{"formula": "PbSnGe2Te4", "sg": "Cm", "case": "(010) surface", "xc": "r²SCAN+rVV10", "γ_surf [J/m^2]": 0.44}